r2SCAN+rVV10 gives CoCuW$_2$P$_4$ (P$\bar{3}$m1) a ΔE$_f$ of -0.37 eV/atom.

r2SCAN meta-GGA gives InAl5Sb6 (P3m1) a computed electronic band gap of 0.98 eV.

PET-MAD-S 1.6 (machine-learned potential) predicts that ZnSnAs$_2$ (R3m) (remark: without LO-TO splitting) has a highest-frequency Γ mode without LO–TO splitting of 238 cm^-1.

PBEsol+SOC predicts that PdCuIn$_2$ (Fm$\bar{3}$m) has a DOS within ~0.2 eV of E$_F$ of 0.241 states/eV per atom.

HSE06 hybrid DFT predicts that Ti$_3$PtN (Pmmm) has a mean atomic volume of 13.4 Å^3/atom.

MS0 predicts that C (Fd$\bar{3}$m) (under biaxial strain of +2.4% in the (110) plane, other dimensions fixed) has an elastic strain energy of 24.65 meV per atom and a mean in-plane stress σ$_∥$ (positive = tensile) of 28.63 GPa.

r2SCAN+SOC predicts that Ta$_2$W$_2$Mo (C2/m) has a DOS within ~0.2 eV of E$_F$ of 0.500 states/eV per atom.

PET-OMat-S (machine-learned potential) gives Zn$_6$Se$_5$S (P31m) a bulk modulus K of 57 GPa.

r2SCAN+rVV10 gives LaNiGe$_2$ (R$\bar{3}$m) a basal-plane resistivity scaling figure of merit (ρ$_{0λ}$) of 19.41 10⁻¹⁶ Ω m² and a ρλ figure of merit for c-axis transport of 19.36 10⁻¹⁶ Ω m².

HSE06 hybrid DFT gives M'-LuTaO$_4$ a computed smallest direct gap of 6.027 eV.

r2SCAN meta-GGA predicts that CsK2InCl6 (R3) (-1% biaxial strain in the (0001) plane) has an ε(0) of 5.5.

DFT (PBEsol) predicts that CaMg3SnN4 (Cm) (remark: doubtful) has a hole conductivity effective mass (directional harmonic mean) of 1.149 mₑ.

HISS predicts that BaIr2Cu (R3m) has a computed electronic band gap of 0.00 eV.

r2SCAN meta-GGA predicts that RuIrGa2 (P4/mmm) has a ΔE$_f$ of -0.45 eV/atom.

r2SCAN meta-GGA predicts that NaSbO$_2$ (C2/c) has a computed smallest direct gap of 1.760 eV.

DFT (PBEsol) gives Ba$_3$GeSe$_5$ (I4/mcm) an elastic stiffness coefficient c$_{13}$ of 30.07 GPa, an elastic stiffness coefficient c$_{33}$ of 63.06 GPa, an elastic stiffness coefficient c$_{44}$ of 31.05 GPa, a Poisson's ratio (Hill) of 0.260, a polycrystalline longitudinal sound velocity of 3.433 km/s and a polycrystalline shear wave velocity of 1.954 km/s.

PET-OMat-S (machine-learned potential) gives LaFeGa$_5$ (P4/mmm) (remark: not the ground state) a mean atomic volume of 19.1 Å^3/atom.

AM05 predicts that TiNiCuIn (F-43m) has a DOS within ~0.2 eV of E$_F$ of 0.490 states/eV per atom and an average Fermi velocity of 3.067 10⁵ m/s.

r2SCAN+rVV10 gives CdI2-type SiS$_2$ (P$\bar{3}$m1) (+2.25% [11$\bar{2}$0] uniaxial strain, lateral dimensions fixed) an elastic strain energy of 5.684 meV per atom and a stress along the uniaxial loading direction (positive for tension) of 4.374 GPa.

DFT-LDA gives SnSi$_3$O$_8$ (Immm) (using the SnGe$_3$O$_8$ cell parameters) a computed smallest direct gap of 2.046 eV.

r2SCAN meta-GGA gives VSe (P6$_3$/mmc) ((0001) in-plane biaxial strain of -1.6%) (remark: not the ground state) a DOS within ~0.2 eV of E$_F$ of 0.081 states/eV per atom, a near-E$_F$ spin polarization of 46.50 %, a maximum local spin moment of 2.707 μB, an elastic strain energy of 4.758 meV per atom and a mean in-plane stress σ$_∥$ (positive = tensile) of -2.515 GPa.

HSE03 gives Ca3AlO (Pm-3m) (+0.5% uniaxial strain along [110]) (remark: doubtful: the k-mesh, or the interpolation on it, may be too coarse) an elastic strain energy of 0.188 meV per atom and a stress along the uniaxial loading direction (positive for tension) of 0.526 GPa.

DFT (PBEsol) gives In$_5$Ga$_2$P$_5$As$_2$ (R3m) a VRH shear modulus G of 33.86 GPa, a Young's modulus (Voigt–Reuss–Hill average) of 86.86 GPa, an elastic stiffness coefficient c$_{11}$ of 116.8 GPa, an elastic stiffness coefficient c$_{12}$ of 42.97 GPa, an elastic stiffness coefficient c$_{13}$ of 37.31 GPa and an elastic stiffness coefficient c$_{33}$ of 130.5 GPa.

r2SCAN+D3(BJ) gives HfSi$_4$C$_5$ (P3m1) a mean atomic volume of 11.3 Å^3/atom.